Calculated properties

- double perovskite ReScSr2O6: DFT (r2SCAN) magnitude of the spin contribution to the rhenium magnetic moment in the presence of SOC 0.80 μ_B